Relaxed structures from a DFT study of Y on Mo's site beside a vacancy of Se in free-standing monolayer 2H-MoSe2

They can include metastable forms and reference structures, such as a clean host or a free molecule. Learned potentials proposed many of the starting structures, and made any amorphous part.

A slab (Mo35Se71Y, charge +2, net moment 1 μB), relaxed in r2SCAN+rVV10:
107
Lattice="19.822 0 0 -9.911 17.1663 0 0 0 19" pbc="T T F"
Se -1.699 4.94 7.603
Se 1.699 4.945 7.599
Se 0 2.027 7.73
Se 0 7.744 7.745
Se 3.286 1.845 7.796
Se 16.533 1.852 7.794
Se 4.974 4.753 7.822
Se 14.846 4.753 7.823
Se -3.342 7.681 7.799
Se 3.342 7.683 7.799
Se -1.663 10.544 7.813
Se 1.665 10.544 7.814
Se 0.001 13.381 7.843
Se 6.594 1.918 7.86
Se 9.91 1.923 7.87
Se 13.226 1.918 7.86
Se 8.263 4.766 7.874
Se 11.557 4.766 7.874
Se 6.628 7.628 7.862
Se 9.91 7.622 7.889
Se 13.193 7.628 7.861
Se -4.974 10.501 7.863
Se 4.975 10.503 7.864
Se 8.274 10.485 7.916
Se 11.546 10.485 7.916
Se -6.614 13.335 7.926
Se 6.615 13.336 7.927
Se -3.307 13.36 7.871
Se 3.31 13.362 7.872
Se -4.915 16.175 7.863
Se -1.645 16.23 7.864
Se 1.647 16.23 7.864
Se 4.921 16.179 7.868
Se 9.912 13.362 7.998
Se -8.259 16.193 8.063
Se 8.269 16.198 8.07
Mo -1.611 3.122 9.226
Mo 1.604 3.131 9.22
Mo 0 5.769 9.333
Mo -3.279 5.737 9.427
Mo 3.278 5.739 9.427
Mo -1.66 8.618 9.44
Mo 1.66 8.618 9.44
Mo 6.607 0.01 9.523
Mo 9.911 0.021 9.527
Mo 13.215 0.012 9.524
Mo 4.886 2.854 9.476
Mo 8.244 2.86 9.531
Mo 11.576 2.86 9.531
Mo 14.932 2.855 9.478
Mo 6.588 5.715 9.514
Mo 9.91 5.715 9.541
Mo 13.233 5.716 9.514
Mo 4.962 8.583 9.506
Mo 14.859 8.582 9.505
Mo -3.3 11.444 9.512
Mo 3.301 11.446 9.513
Mo 0 11.462 9.486
Mo -1.644 14.314 9.519
Mo 1.646 14.315 9.519
Mo 8.256 8.563 9.553
Mo 11.565 8.562 9.553
Mo 6.597 11.417 9.564
Mo 9.91 11.42 9.605
Mo 13.226 11.415 9.562
Mo -4.936 14.297 9.561
Mo 4.938 14.299 9.563
Mo -6.504 17.103 9.551
Mo 6.512 17.114 9.555
Mo -8.203 14.225 9.663
Mo 8.203 14.23 9.662
Y 0.01 0.292 10.058
Se 2.979 1.942 11.044
Se -1.573 4.811 11.047
Se 1.573 4.812 11.047
Se 16.831 1.95 11.052
Se 4.886 4.758 11.127
Se 14.933 4.76 11.127
Se -3.276 7.621 11.114
Se 0 7.634 11.056
Se 3.276 7.622 11.115
Se -1.637 10.481 11.143
Se 1.637 10.482 11.144
Se 6.539 1.93 11.166
Se 9.91 1.919 11.193
Se 13.279 1.931 11.168
Se 8.238 4.765 11.188
Se 11.582 4.765 11.188
Se 6.581 7.607 11.188
Se 9.911 7.605 11.212
Se 13.24 7.607 11.188
Se 8.241 10.448 11.235
Se 11.581 10.448 11.233
Se -4.921 10.458 11.19
Se 4.921 10.46 11.191
Se -3.266 13.335 11.191
Se 0.001 13.349 11.171
Se 3.268 13.337 11.193
Se -4.87 16.208 11.226
Se -1.642 16.226 11.18
Se 1.643 16.226 11.181
Se 4.874 16.213 11.225
Se -6.522 13.269 11.262
Se 6.526 13.273 11.263
Se 9.911 13.306 11.296
Se -8.009 16.078 11.401
Se 8.017 16.088 11.4

A slab (Mo35Se71Y, charge +2, net moment 3 μB), relaxed in r2SCAN+rVV10:
107
Lattice="19.822 0 0 -9.911 17.1663 0 0 0 19" pbc="T T F"
Se -1.701 4.94 7.634
Se 1.712 4.887 7.676
Se 3.316 1.881 7.831
Se 16.522 1.855 7.787
Se -0.005 2.066 7.794
Se 4.976 4.769 7.843
Se 14.85 4.762 7.83
Se -3.338 7.678 7.816
Se 0.004 7.703 7.785
Se 3.336 7.668 7.815
Se -1.661 10.525 7.826
Se 1.654 10.52 7.826
Se -0.008 13.367 7.846
Se 4.885 16.17 7.84
Se 6.609 1.922 7.87
Se 9.911 1.924 7.866
Se 13.219 1.92 7.853
Se 8.268 4.772 7.872
Se 11.558 4.771 7.871
Se 6.626 7.63 7.862
Se 9.913 7.629 7.88
Se 13.199 7.634 7.859
Se -4.968 10.501 7.863
Se 4.96 10.49 7.856
Se 8.272 10.489 7.895
Se 11.552 10.49 7.898
Se -6.6 13.336 7.904
Se 3.29 13.345 7.861
Se 6.587 13.316 7.893
Se -3.306 13.358 7.87
Se -4.918 16.198 7.876
Se -1.645 16.225 7.862
Se 1.633 16.222 7.858
Se 9.912 13.368 7.961
Se -8.225 16.184 7.977
Se 8.193 16.159 7.979
Mo -1.661 3.127 9.262
Mo 1.663 3.082 9.345
Mo -3.282 5.739 9.449
Mo 0.004 5.736 9.383
Mo 6.626 0.01 9.529
Mo 9.908 0.017 9.524
Mo 13.203 0.008 9.512
Mo 4.929 2.872 9.511
Mo 8.261 2.869 9.533
Mo 11.575 2.86 9.526
Mo 14.922 2.852 9.479
Mo 6.605 5.725 9.521
Mo 9.913 5.724 9.537
Mo 13.229 5.723 9.515
Mo 3.296 5.751 9.464
Mo -1.659 8.606 9.464
Mo 1.661 8.603 9.466
Mo 4.96 8.584 9.508
Mo 8.259 8.575 9.542
Mo 11.567 8.572 9.543
Mo 14.857 8.586 9.511
Mo -3.299 11.442 9.516
Mo 3.294 11.437 9.512
Mo 6.589 11.413 9.544
Mo -0.003 11.452 9.495
Mo -1.646 14.312 9.52
Mo 1.638 14.306 9.515
Mo 4.924 14.291 9.54
Mo 6.481 17.093 9.521
Mo 9.911 11.431 9.577
Mo 13.224 11.425 9.551
Mo -8.196 14.244 9.619
Mo 8.181 14.222 9.614
Mo -4.938 14.299 9.553
Mo -6.525 17.141 9.554
Y -0.016 0.17 9.879
Se 16.779 1.919 11.046
Se 3.144 1.95 11.106
Se -1.598 4.802 11.088
Se 1.608 4.814 11.109
Se 14.916 4.76 11.132
Se -3.287 7.628 11.133
Se 0.001 7.624 11.089
Se 3.289 7.638 11.142
Se 6.582 1.928 11.181
Se 9.918 1.918 11.191
Se 13.269 1.925 11.162
Se 4.924 4.784 11.154
Se 8.254 4.773 11.191
Se 11.58 4.768 11.184
Se 6.595 7.622 11.187
Se 9.912 7.619 11.203
Se 13.232 7.617 11.188
Se -4.931 10.47 11.189
Se -1.641 10.481 11.156
Se 1.637 10.48 11.155
Se 4.925 10.465 11.187
Se 8.246 10.466 11.215
Se 11.573 10.465 11.218
Se -6.539 13.29 11.243
Se -3.275 13.339 11.19
Se -0.003 13.345 11.174
Se 3.266 13.333 11.184
Se 6.522 13.273 11.235
Se -4.882 16.214 11.214
Se -1.636 16.219 11.186
Se 1.639 16.22 11.175
Se 4.862 16.199 11.207
Se 9.907 13.331 11.25
Se -8.042 16.106 11.366
Se 8.004 16.078 11.352

A slab (Mo35Se71Y, net moment 1 μB), relaxed in r2SCAN+rVV10:
107
Lattice="19.822 0 0 -9.911 17.1663 0 0 0 19" pbc="T T F"
Se 0.001 2.069 7.669
Se -1.693 4.896 7.697
Se 1.691 4.905 7.689
Se 3.316 1.869 7.817
Se 16.501 1.878 7.819
Se -3.328 7.67 7.843
Se -0.001 7.707 7.809
Se 3.327 7.673 7.842
Se 6.611 1.913 7.88
Se 9.911 1.917 7.895
Se 13.208 1.913 7.883
Se 4.969 4.77 7.854
Se 8.263 4.77 7.894
Se 11.557 4.77 7.895
Se 14.849 4.769 7.859
Se 6.619 7.634 7.889
Se 9.91 7.629 7.907
Se 13.201 7.633 7.889
Se -4.958 10.492 7.889
Se -1.656 10.522 7.859
Se 1.657 10.523 7.859
Se 4.959 10.496 7.891
Se 8.266 10.493 7.919
Se 11.553 10.492 7.919
Se -6.584 13.323 7.911
Se -3.292 13.35 7.889
Se 6.585 13.325 7.915
Se 0.002 13.364 7.878
Se 3.295 13.353 7.891
Se -8.189 16.162 7.947
Se -4.895 16.182 7.875
Se -1.635 16.217 7.883
Se 1.638 16.217 7.885
Se 4.902 16.188 7.886
Se 9.912 13.374 7.97
Se 8.201 16.168 7.957
Mo -1.632 3.032 9.306
Mo 1.623 3.046 9.297
Mo -0.001 5.75 9.404
Mo 6.631 0.002 9.54
Mo 9.911 0.007 9.549
Mo 13.19 0.005 9.545
Mo 4.92 2.862 9.502
Mo 8.251 2.863 9.55
Mo 14.895 2.862 9.509
Mo -3.293 5.745 9.477
Mo 3.291 5.747 9.474
Mo 6.597 5.721 9.537
Mo 13.221 5.723 9.539
Mo -4.955 8.582 9.536
Mo -1.657 8.604 9.494
Mo 1.656 8.605 9.494
Mo 4.954 8.584 9.536
Mo -3.294 11.442 9.541
Mo 3.295 11.444 9.543
Mo 0 11.452 9.527
Mo -1.641 14.309 9.544
Mo 1.644 14.309 9.546
Mo -6.511 17.124 9.537
Mo 6.525 17.137 9.545
Mo 11.569 2.864 9.552
Mo 9.909 5.72 9.558
Mo 8.256 8.578 9.565
Mo 11.564 8.577 9.564
Mo -6.591 11.422 9.568
Mo 6.593 11.424 9.571
Mo 9.909 11.438 9.591
Mo -8.182 14.246 9.612
Mo -4.927 14.293 9.561
Mo 4.928 14.294 9.566
Mo 8.184 14.254 9.614
Y 0.012 0.247 9.778
Se 3.11 1.935 11.076
Se 16.699 1.946 11.09
Se -1.587 4.768 11.091
Se 1.588 4.77 11.091
Se 0 7.617 11.116
Se 6.563 1.922 11.187
Se 9.909 1.916 11.208
Se 13.253 1.923 11.193
Se 4.908 4.764 11.16
Se 8.243 4.768 11.206
Se 11.575 4.769 11.207
Se 14.909 4.767 11.164
Se -3.282 7.62 11.164
Se 3.281 7.621 11.163
Se 6.59 7.617 11.205
Se 9.91 7.62 11.22
Se 13.23 7.618 11.206
Se -4.929 10.468 11.209
Se -1.64 10.48 11.183
Se 1.64 10.48 11.183
Se 4.929 10.469 11.211
Se 8.249 10.474 11.234
Se 11.572 10.474 11.232
Se -6.538 13.296 11.248
Se -3.275 13.34 11.21
Se 0 13.346 11.2
Se 3.276 13.341 11.213
Se 9.913 13.354 11.244
Se -4.887 16.211 11.217
Se -1.64 16.217 11.206
Se 1.639 16.218 11.208
Se 4.892 16.216 11.217
Se 6.542 13.3 11.251
Se -8.06 16.123 11.329
Se 8.073 16.135 11.331

A slab (Mo35Se71Y, net moment 3 μB), relaxed in r2SCAN+rVV10:
107
Lattice="19.822 0 0 -9.911 17.1663 0 0 0 19" pbc="T T F"
Se -0.001 2.053 7.661
Se -1.694 4.891 7.686
Se 1.695 4.892 7.687
Se 3.302 1.881 7.823
Se 16.52 1.879 7.825
Se -3.329 7.667 7.838
Se 0 7.712 7.795
Se 3.329 7.668 7.837
Se 6.605 1.915 7.884
Se 9.911 1.919 7.899
Se 13.216 1.915 7.885
Se 4.97 4.766 7.858
Se 8.263 4.768 7.899
Se 11.559 4.768 7.899
Se 14.852 4.765 7.858
Se 6.62 7.63 7.89
Se 9.911 7.626 7.91
Se 13.202 7.629 7.89
Se -4.96 10.493 7.886
Se -1.658 10.526 7.851
Se 1.658 10.526 7.851
Se 4.96 10.493 7.887
Se 8.268 10.489 7.919
Se 11.554 10.488 7.919
Se -6.587 13.323 7.911
Se 6.587 13.324 7.911
Se -3.296 13.354 7.888
Se 0 13.369 7.874
Se 3.296 13.355 7.888
Se -8.201 16.162 7.947
Se -4.905 16.188 7.878
Se -1.639 16.221 7.884
Se 1.638 16.221 7.885
Se 4.904 16.188 7.879
Se 8.2 16.164 7.948
Se 9.911 13.368 7.97
Mo -1.587 3.044 9.299
Mo 1.586 3.044 9.297
Mo 0 5.753 9.39
Mo 6.625 0.004 9.543
Mo 13.196 0.004 9.543
Mo 4.913 2.862 9.507
Mo 14.908 2.863 9.508
Mo -3.287 5.742 9.473
Mo 3.287 5.743 9.473
Mo 6.596 5.72 9.541
Mo 13.226 5.72 9.541
Mo -4.953 8.581 9.533
Mo -1.656 8.605 9.484
Mo 1.656 8.605 9.484
Mo 4.953 8.581 9.533
Mo -3.296 11.444 9.537
Mo 3.295 11.444 9.537
Mo 0 11.453 9.519
Mo -1.644 14.311 9.542
Mo 1.643 14.311 9.543
Mo -6.526 17.132 9.538
Mo 6.525 17.13 9.539
Mo 9.91 0.008 9.55
Mo 8.248 2.863 9.555
Mo 11.573 2.862 9.555
Mo 9.911 5.718 9.562
Mo 8.256 8.575 9.566
Mo 11.566 8.574 9.566
Mo -6.592 11.421 9.568
Mo 6.592 11.422 9.568
Mo 9.911 11.433 9.592
Mo -8.183 14.245 9.612
Mo 8.184 14.246 9.612
Mo -4.932 14.295 9.561
Mo 4.931 14.295 9.562
Y 0.002 0.226 9.789
Se 3.084 1.947 11.076
Se 16.735 1.944 11.076
Se -1.575 4.773 11.088
Se 1.576 4.773 11.086
Se 0 7.618 11.105
Se 6.557 1.922 11.192
Se 9.91 1.914 11.21
Se 13.264 1.922 11.192
Se 4.903 4.764 11.163
Se 8.242 4.767 11.21
Se 11.579 4.767 11.21
Se 14.919 4.764 11.164
Se -3.276 7.619 11.157
Se 3.276 7.62 11.157
Se 6.587 7.617 11.206
Se 9.911 7.618 11.223
Se 13.235 7.616 11.207
Se -4.927 10.467 11.206
Se -1.639 10.479 11.175
Se 1.639 10.48 11.175
Se 4.927 10.468 11.207
Se 8.248 10.472 11.234
Se 11.574 10.472 11.234
Se -6.54 13.296 11.248
Se -3.277 13.341 11.207
Se 0 13.346 11.195
Se 3.276 13.341 11.208
Se 6.54 13.297 11.249
Se 9.911 13.35 11.244
Se -4.899 16.216 11.216
Se -1.643 16.218 11.206
Se 1.641 16.218 11.206
Se 4.896 16.215 11.217
Se -8.066 16.12 11.339
Se 8.067 16.121 11.339

A slab (Mo35Se71Y, net moment 5 μB), relaxed in r2SCAN+rVV10:
107
Lattice="19.822 0 0 -9.911 17.1663 0 0 0 19" pbc="T T F"
Se -0.001 2.077 7.742
Se -1.692 4.923 7.675
Se 1.69 4.924 7.674
Se 3.371 1.846 7.765
Se 16.45 1.846 7.769
Se 6.631 1.907 7.846
Se 13.192 1.907 7.848
Se 4.977 4.776 7.823
Se 14.844 4.776 7.825
Se -3.33 7.68 7.82
Se -0.001 7.701 7.798
Se 3.329 7.681 7.818
Se -1.655 10.518 7.842
Se 1.654 10.518 7.842
Se 9.911 1.913 7.86
Se 8.268 4.772 7.86
Se 11.554 4.772 7.861
Se 6.621 7.641 7.861
Se 9.911 7.637 7.878
Se 13.201 7.64 7.862
Se -4.959 10.498 7.868
Se 4.959 10.498 7.868
Se 8.268 10.5 7.896
Se 11.553 10.5 7.897
Se -6.585 13.325 7.891
Se -3.291 13.345 7.868
Se 3.291 13.346 7.869
Se 6.585 13.326 7.892
Se 0 13.357 7.856
Se -8.191 16.162 7.932
Se -4.893 16.175 7.854
Se -1.633 16.209 7.855
Se 1.634 16.209 7.856
Se 4.893 16.176 7.856
Se 8.189 16.163 7.933
Se 9.91 13.381 7.956
Mo 1.754 3.029 9.262
Mo 18.068 3.03 9.266
Mo -3.303 5.757 9.447
Mo -0.001 5.755 9.398
Mo 3.302 5.757 9.445
Mo 6.638 -0.001 9.513
Mo 9.911 0.005 9.519
Mo 13.183 -0.002 9.514
Mo 4.947 2.856 9.471
Mo 8.261 2.864 9.517
Mo 11.561 2.864 9.518
Mo 14.875 2.857 9.474
Mo 6.606 5.724 9.505
Mo 9.911 5.724 9.525
Mo 13.215 5.725 9.507
Mo -4.957 8.587 9.513
Mo -1.657 8.603 9.48
Mo 1.657 8.602 9.479
Mo 4.957 8.587 9.512
Mo 8.258 8.582 9.537
Mo 11.564 8.582 9.538
Mo -6.592 11.427 9.549
Mo -3.294 11.44 9.523
Mo 0 11.449 9.51
Mo 3.293 11.44 9.522
Mo 6.592 11.427 9.549
Mo -4.924 14.289 9.542
Mo -1.64 14.305 9.522
Mo 1.64 14.305 9.522
Mo 4.924 14.289 9.543
Mo -6.498 17.125 9.522
Mo 6.498 17.126 9.525
Mo 9.911 11.442 9.571
Mo -8.176 14.249 9.598
Mo 8.176 14.249 9.598
Y 0 0.199 9.77
Se 3.181 1.925 11.073
Se 16.64 1.926 11.077
Se -1.62 4.758 11.063
Se 1.62 4.757 11.06
Se 4.922 4.768 11.125
Se 14.899 4.768 11.127
Se -3.289 7.623 11.144
Se 0 7.618 11.107
Se 3.289 7.622 11.142
Se 6.583 1.923 11.158
Se 9.91 1.914 11.178
Se 13.238 1.923 11.16
Se 8.249 4.77 11.174
Se 11.571 4.77 11.175
Se 6.595 7.617 11.177
Se 9.91 7.621 11.191
Se 13.226 7.618 11.179
Se -4.932 10.469 11.19
Se -1.641 10.479 11.167
Se 1.641 10.478 11.167
Se 4.931 10.469 11.189
Se 8.25 10.475 11.211
Se 11.571 10.475 11.211
Se -6.535 13.297 11.233
Se -3.272 13.338 11.19
Se 0 13.345 11.18
Se 3.271 13.337 11.19
Se 6.535 13.297 11.233
Se 9.911 13.358 11.225
Se -4.875 16.206 11.196
Se -1.635 16.216 11.18
Se 1.634 16.216 11.181
Se 4.875 16.206 11.197
Se -8.05 16.127 11.325
Se 8.05 16.127 11.326

A slab (Mo35Se71Y, charge +1, net moment 2 μB), relaxed in r2SCAN+rVV10:
107
Lattice="19.822 0 0 -9.911 17.1663 0 0 0 19" pbc="T T F"
Se -1.69 4.945 7.632
Se -0.004 2.046 7.708
Se 1.7 4.896 7.662
Se 16.524 1.844 7.787
Se 3.309 1.877 7.821
Se 4.975 4.767 7.841
Se 14.854 4.755 7.831
Se -3.335 7.681 7.819
Se 0.004 7.724 7.777
Se 3.332 7.671 7.82
Se -1.663 10.534 7.835
Se 1.656 10.529 7.835
Se 6.608 1.917 7.873
Se 9.914 1.92 7.878
Se 13.223 1.915 7.859
Se 8.267 4.768 7.88
Se 11.562 4.768 7.88
Se 6.624 7.629 7.871
Se 9.913 7.625 7.892
Se 13.2 7.63 7.87
Se -4.97 10.502 7.874
Se 4.96 10.491 7.871
Se 8.27 10.487 7.91
Se 11.551 10.489 7.911
Se -6.607 13.341 7.916
Se 3.292 13.348 7.874
Se 6.591 13.319 7.909
Se -3.308 13.362 7.879
Se -0.006 13.372 7.858
Se -4.923 16.196 7.881
Se -1.646 16.225 7.871
Se 1.635 16.221 7.868
Se 4.891 16.166 7.852
Se 9.911 13.367 7.978
Se -8.247 16.196 7.995
Se 8.212 16.163 8.007
Mo -1.614 3.102 9.224
Mo 1.622 3.066 9.302
Mo -3.281 5.739 9.445
Mo 0.005 5.759 9.37
Mo 6.621 0.008 9.534
Mo 9.909 0.014 9.533
Mo 13.206 0.005 9.521
Mo 14.929 2.849 9.476
Mo 4.92 2.868 9.5
Mo 8.257 2.865 9.539
Mo 11.581 2.859 9.534
Mo 3.29 5.745 9.456
Mo 6.601 5.721 9.524
Mo 9.915 5.717 9.544
Mo 13.235 5.717 9.52
Mo -1.658 8.611 9.465
Mo 1.658 8.609 9.468
Mo 4.956 8.58 9.517
Mo 14.861 8.584 9.518
Mo -3.301 11.447 9.525
Mo 3.294 11.44 9.523
Mo -0.004 11.456 9.504
Mo -1.647 14.314 9.53
Mo 1.64 14.309 9.527
Mo 6.493 17.094 9.527
Mo 8.258 8.571 9.552
Mo 11.567 8.569 9.553
Mo 6.589 11.413 9.559
Mo 9.91 11.428 9.591
Mo 13.222 11.426 9.561
Mo 8.182 14.224 9.631
Mo -8.202 14.25 9.631
Mo -4.941 14.302 9.561
Mo 4.925 14.29 9.554
Mo -6.532 17.143 9.554
Y -0.017 0.252 9.911
Se 16.821 1.926 11.036
Se 3.111 1.958 11.086
Se -1.58 4.786 11.057
Se 1.584 4.795 11.083
Se 14.931 4.75 11.133
Se -3.28 7.619 11.134
Se 0 7.626 11.087
Se 3.279 7.624 11.141
Se 6.568 1.929 11.181
Se 9.919 1.917 11.195
Se 13.281 1.923 11.167
Se 4.91 4.774 11.15
Se 8.249 4.769 11.195
Se 11.586 4.765 11.19
Se 6.589 7.615 11.192
Se 9.913 7.613 11.21
Se 13.237 7.611 11.193
Se -4.931 10.468 11.196
Se -1.643 10.482 11.161
Se 1.636 10.481 11.162
Se 4.923 10.46 11.196
Se 8.244 10.46 11.227
Se 11.575 10.462 11.228
Se -3.278 13.343 11.198
Se -0.004 13.348 11.182
Se 3.266 13.335 11.196
Se -4.891 16.219 11.218
Se -1.641 16.221 11.193
Se 1.641 16.222 11.185
Se 4.871 16.205 11.214
Se -6.542 13.294 11.251
Se 6.523 13.274 11.25
Se 9.908 13.329 11.263
Se -8.055 16.118 11.368
Se 8.017 16.088 11.361

A slab (Mo35Se71Y, charge +1, net moment 2 μB), relaxed in r2SCAN+rVV10:
107
Lattice="19.822 0 0 -9.911 17.1663 0 0 0 19" pbc="T T F"
Se -0.004 2.085 7.742
Se -1.705 4.887 7.691
Se 1.702 4.887 7.688
Se 3.322 1.887 7.803
Se 16.498 1.889 7.812
Se 4.972 4.771 7.835
Se 14.849 4.771 7.843
Se -3.328 7.664 7.826
Se -0.001 7.684 7.803
Se 3.327 7.665 7.821
Se -1.655 10.51 7.835
Se 1.654 10.511 7.834
Se 0.001 13.358 7.849
Se 6.614 1.918 7.852
Se 9.913 1.919 7.862
Se 13.21 1.919 7.859
Se 8.265 4.773 7.858
Se 11.559 4.773 7.861
Se 6.619 7.634 7.852
Se 9.911 7.631 7.865
Se 13.203 7.633 7.855
Se -4.957 10.489 7.856
Se 4.957 10.491 7.855
Se 8.267 10.494 7.876
Se 11.554 10.493 7.877
Se -6.582 13.322 7.876
Se -3.292 13.347 7.858
Se 3.293 13.349 7.86
Se 6.581 13.324 7.878
Se 9.909 13.38 7.935
Se -8.183 16.166 7.923
Se -4.895 16.19 7.851
Se -1.635 16.217 7.852
Se 1.638 16.218 7.855
Se 4.898 16.193 7.858
Se 8.179 16.169 7.929
Mo -1.666 3.06 9.331
Mo 1.663 3.057 9.322
Mo -0.001 5.724 9.404
Mo 6.635 0.006 9.512
Mo 9.911 0.009 9.517
Mo 13.188 0.007 9.518
Mo 4.933 2.864 9.491
Mo 8.256 2.868 9.518
Mo 11.566 2.869 9.522
Mo 14.888 2.867 9.5
Mo -3.297 5.747 9.472
Mo 3.297 5.746 9.466
Mo 6.605 5.727 9.507
Mo 9.911 5.725 9.521
Mo 13.216 5.728 9.513
Mo -1.659 8.596 9.479
Mo 1.658 8.595 9.477
Mo 4.959 8.582 9.505
Mo 8.258 8.58 9.523
Mo 11.563 8.58 9.525
Mo 14.863 8.582 9.509
Mo -6.594 11.421 9.531
Mo -3.296 11.439 9.512
Mo 0 11.446 9.501
Mo 3.295 11.439 9.512
Mo 6.593 11.422 9.532
Mo -4.927 14.293 9.53
Mo -1.642 14.307 9.514
Mo 1.643 14.307 9.515
Mo 4.927 14.294 9.534
Mo -6.51 17.134 9.519
Mo 6.511 17.137 9.528
Mo 9.91 11.441 9.55
Mo -8.177 14.244 9.581
Mo 8.177 14.246 9.582
Y 0.001 0.172 9.761
Se 3.15 1.939 11.08
Se 16.672 1.941 11.09
Se -1.61 4.79 11.108
Se 1.612 4.785 11.101
Se 4.931 4.774 11.142
Se 14.89 4.777 11.149
Se -3.294 7.633 11.149
Se 0.001 7.612 11.105
Se 3.294 7.631 11.145
Se 6.584 1.923 11.165
Se 9.91 1.916 11.177
Se 13.236 1.924 11.171
Se 8.252 4.773 11.174
Se 11.567 4.775 11.178
Se 6.6 7.624 11.173
Se 9.91 7.625 11.182
Se 13.22 7.626 11.177
Se -4.935 10.471 11.179
Se -1.643 10.48 11.16
Se 1.642 10.479 11.159
Se 4.935 10.469 11.177
Se 8.252 10.474 11.194
Se 11.569 10.475 11.195
Se -6.535 13.289 11.216
Se -3.276 13.339 11.179
Se -0.001 13.345 11.171
Se 3.275 13.338 11.181
Se 6.536 13.289 11.218
Se 9.912 13.35 11.212
Se -4.878 16.21 11.19
Se -1.636 16.216 11.175
Se 1.634 16.216 11.178
Se 4.878 16.209 11.195
Se -8.044 16.114 11.308
Se 8.047 16.114 11.312

A slab (Mo35Se71Y, charge +1, net moment 4 μB), relaxed in r2SCAN+rVV10:
107
Lattice="19.822 0 0 -9.911 17.1663 0 0 0 19" pbc="T T F"
Se -0.004 2.084 7.744
Se -1.705 4.888 7.691
Se 1.702 4.888 7.687
Se 3.315 1.883 7.807
Se 16.506 1.883 7.818
Se 4.969 4.771 7.834
Se 14.853 4.772 7.841
Se -3.328 7.663 7.826
Se -0.001 7.684 7.802
Se 3.327 7.664 7.822
Se -1.655 10.51 7.834
Se 1.654 10.51 7.833
Se 0.001 13.358 7.847
Se -4.896 16.188 7.844
Se 6.611 1.918 7.851
Se 9.913 1.919 7.86
Se 13.214 1.919 7.859
Se 8.265 4.772 7.858
Se 11.559 4.772 7.862
Se 6.619 7.632 7.852
Se 9.911 7.63 7.865
Se 13.203 7.632 7.856
Se -4.957 10.489 7.855
Se 4.957 10.491 7.854
Se 8.267 10.493 7.876
Se 11.555 10.491 7.876
Se -6.582 13.32 7.87
Se -3.293 13.347 7.856
Se 3.294 13.349 7.859
Se 6.581 13.322 7.873
Se 9.91 13.377 7.931
Se -8.176 16.158 7.905
Se -1.635 16.217 7.851
Se 1.639 16.218 7.854
Se 4.898 16.191 7.852
Se 8.173 16.16 7.91
Mo -1.657 3.069 9.337
Mo 1.655 3.065 9.328
Mo 0 5.727 9.406
Mo 6.631 0.004 9.509
Mo 9.911 0.01 9.516
Mo 13.192 0.005 9.516
Mo 4.93 2.866 9.49
Mo 8.256 2.866 9.517
Mo 11.566 2.867 9.521
Mo 14.892 2.869 9.5
Mo -3.296 5.746 9.473
Mo 3.295 5.745 9.466
Mo 6.603 5.724 9.508
Mo 9.911 5.724 9.521
Mo 13.218 5.726 9.513
Mo -1.658 8.596 9.479
Mo 1.658 8.596 9.477
Mo 4.959 8.582 9.505
Mo 8.258 8.579 9.523
Mo 11.563 8.579 9.525
Mo 14.863 8.583 9.508
Mo -6.594 11.423 9.53
Mo -3.296 11.439 9.511
Mo 0 11.446 9.5
Mo 3.295 11.438 9.51
Mo 6.593 11.423 9.53
Mo 9.911 11.438 9.548
Mo -4.931 14.293 9.527
Mo -1.642 14.306 9.512
Mo 1.643 14.307 9.513
Mo 4.931 14.294 9.531
Mo -6.508 17.128 9.515
Mo 6.509 17.13 9.525
Mo -8.176 14.24 9.576
Mo 8.177 14.241 9.578
Y 0.001 0.148 9.737
Se 3.149 1.933 11.074
Se 16.673 1.935 11.084
Se -1.608 4.793 11.115
Se 1.61 4.788 11.108
Se 4.929 4.773 11.143
Se -3.293 7.634 11.148
Se 0.001 7.616 11.106
Se 3.293 7.631 11.144
Se 6.58 1.922 11.162
Se 9.91 1.915 11.177
Se 13.24 1.923 11.169
Se 8.252 4.771 11.174
Se 11.567 4.773 11.177
Se 14.892 4.777 11.151
Se 6.599 7.623 11.173
Se 9.91 7.624 11.183
Se 13.221 7.625 11.176
Se -4.936 10.472 11.177
Se -1.643 10.481 11.158
Se 1.642 10.48 11.158
Se 4.935 10.47 11.176
Se 8.252 10.475 11.193
Se 11.569 10.475 11.193
Se -6.538 13.291 11.215
Se -3.277 13.34 11.176
Se -0.001 13.345 11.169
Se 3.277 13.338 11.179
Se 6.538 13.291 11.218
Se 9.912 13.351 11.207
Se -4.881 16.207 11.189
Se -1.638 16.216 11.173
Se 1.635 16.216 11.176
Se 4.88 16.207 11.196
Se -8.048 16.114 11.308
Se 8.052 16.114 11.313
